Computed values

triclinic K$_{2}$Ca$_{2}$IBr$_{5}$ [P1] by RS-DDH+SOC => theoretical E$_{gap}$ 6.7 eV
orthorhombic Cs$_{2}$Pd$_{2}$PtSe$_{4}$ [Fmmm], (010) in-plane biaxial strain of -0.75% by r2SCAN+D3(BJ) => theoretical E$_{gap}$ 1.3 eV
monoclinic BaCF [C2/m] by M06-SX => theoretical E$_{gap}$ 4.7 eV
InAl2BP4 [R3m], on the lattice of InAl2BAs4 by vdW-DF3-opt2 (remark: doubtful: the gap is so narrow that the bands may be crossed or inverted) => theoretical E$_{gap}$ 0.1 eV